Simulation summary

Compound; Space group; Case; Method; Remark; Result
gas-phase dissociation SbHMe → SbMe + H; -; -; ωB97M-V//ωB97X-D3(BJ); not checked against measurements; bond dissociation energy at 0 K 2.63 eV
Be-substituted InAs (F-43m, 1.56% Be occupancy on the In site, 2.8×10²⁰ cm⁻³); -; periodic array of neutral dopants, at the undoped r2SCAN+rVV10 lattice; DFT (r2SCAN); not checked against measurements; "mean linear lattice strain if the cell were freed -0.252 %; linear lattice strain per dopant density -9.07 Å³; calculated change in the band gap from the dopants' lattice strain alone 0.042 eV"
α-cristobalite SiO2(101) with 4.9 single silanols per nm²; -; adsorbed product of the step O-H* + SiMe3(OEt) → O-SiMe2(OEt)* + CH4, coverage 0.61 per nm²; r²SCAN on r²SCAN+rVV10 geometries; the product may have lower forms; shift of the vacuum level by the adsorbate (relative to the adsorbate-free surface) -0.68 eV
gas-phase reaction W(NEt2)6 → W(NHEt)(NEt2)5 + C2H4; -; -; transition-state theory on r²SCAN-D4//PBE0-D3(BJ); not checked against measurements; "log10 of the high-pressure rate constant in s⁻¹ (200 °C) -15.7; log10 of the high-pressure rate constant in s⁻¹ (300 °C) -10.5; log10 of the high-pressure rate constant in s⁻¹ (400 °C) -6.8"
tetragonal rutile SnO2; -; point defect Li(Sn), charge -3, no free-carrier scattering, 1e20 defects/cm³, averaged over directions; PBEsol (partly with r²SCAN force constants) + T-matrix and Boltzmann transport; the same calculation in r2SCAN missed its lab check on dopants that give free carriers; lattice thermal conductivity at 300 K (with only the defect's mass change) 32.6 W/(m K)
layer of O* adatoms on Si-terminated TiSi(210) (axis convention b < c < a); -; 0.97 nm² cell; r²SCAN+rVV10//rev-vdW-DF2; "not checked against measurements; the surface itself rearranges; at best metastable in rev-vdW-DF2; may be far too high, as forms that rebuild the surface were set aside"; mean formation energy per adsorbate (19.5 per nm², against O2(g)) -3.89 eV
diamond cubic Si; Fd-3m; N on Si's site next to interstitial O, charge -1, C1 symmetry, local vibrational mode: the 4th highest of 4; DFT (r2SCAN); -; "share of the mode's kinetic energy (on a Si 1.64 Å from the defect's O) 0.41; share of the mode's kinetic energy (on a Si 1.62 Å from the defect's O) 0.40; share of the mode's kinetic energy (on the defect's O) 0.10; share of the mode's kinetic energy (on the defect's N) 0.04; share of the mode's kinetic energy (on a Si 1.80 Å from the defect's N) 0.03"
gaseous WO2(OMe)2; -; name: dimethoxodioxotungsten; ωB97M-V//ωB97X-D3(BJ); -; change in the cation's energy on relaxing from the neutral's geometry -0.63 eV
the gas-phase reaction H2O + cyclo[OSiH2OSiH2] → HOSiH2OSiH2OH; -; "second reactant: a molecular model of a siloxane ring of two Si; surface modeled: silica"; ωB97X-D3(BJ); -; Hirshfeld charge on the Si at the reaction site in the product 0.47 e
dissociation of CHCHCC* into CHCHC* and C* on Mo/N-terminated β-Mo2N(001); -; -; rev-vdW-DF2; "this method missed its lab check; a much lower path may exist"; activation barrier from the adsorbed reactant 1.24 eV
MgO; -; point defect Sn(Mg), neutral; DFT (PBEsol); -; on-site force constant of Sn (in any direction) 13.3 eV/Å²
B_Rh in RhAl(110) (Al/Rh-terminated, site depth 2.3 Å); -; B relaxes off the site; rev-vdW-DF2; -; "height of B above the clean surface's top atoms -1.16 Å; displacement of B from the lattice site 1.40 Å; distance from B to the nearest Rh 2.13 Å; distance from B to the nearest Al 2.24 Å; Bader charge of B -0.32 e; largest displacement of a host atom 0.92 Å"
wurtzite AlN with Mg on 16.7% of the cation sites and V on 8.33% of the cation sites; -; stress-free, one quasi-random Al36Mg8V4N48 cell; r²SCAN+rVV10; -; "effective coordination number of Al 3.9; mean bond length of Al 1.889 Å; effective coordination number of Mg 3.9; mean bond length of Mg 2.036 Å; effective coordination number of V 3.9; mean bond length of V 1.818 Å"
LuIr3B2; P6/mmm; r2SCAN structure; DFT (r2SCAN); -; "product ρλ of resistivity and mean free path (constant mean free path, along a) 25.1 ×10⁻¹⁶ Ω m²; product ρλ of resistivity and mean free path (constant mean free path, along c) 8.89 ×10⁻¹⁶ Ω m²; product ρλ of resistivity and mean free path (constant mean free path, from the conductivity's mean over directions) 15.6 ×10⁻¹⁶ Ω m²"
the reaction AlHBr2* → AlHBr* + Br* on W(110); -; -; r²SCAN+rVV10//rev-vdW-DF2; "the same calculation in rev-vdW-DF2 missed its lab check; the saddle is mainly another motion than the bond's breaking"; "activation barrier from the adsorbed reactant 0.08 eV; energy of the transition state relative to the gas-phase reactant -3.29 eV"
Hf(NEtMe)4 adsorbed on a free sheet of graphene; -; coverage 0.77 per nm², intact; rev-vdW-DF2//r²SCAN+rVV10; not checked against measurements; adsorption energy (negative if bound) -0.79 eV